First-principles data

PdAuSn2 (10-10) surface (P-3m1), thickness t = 14.6 Å
functional: PBE
remark: doubtful: the k-mesh, or the interpolation on it, may be too coarse
electronic DOS in a window of about ±0.2 eV centered on the Fermi energy: 0.453 states/eV per atom

HfTaC2 (11-20) surface (R-3m), thickness t = 6.4 Å
functional: r2SCAN
electronic DOS in a window of about ±0.2 eV centered on the Fermi energy: 0.374 states/eV per atom

2H-tantalum disulphide, nanosheet, 4 monolayers
functional: r2SCAN
electronic DOS in a window of about ±0.2 eV centered on the Fermi energy: 0.719 states/eV per atom

ordered PdGe0.5Si0.5 (Pmc21)
functional: PBE
electronic DOS in a window of about ±0.2 eV centered on the Fermi energy: 0.253 states/eV per atom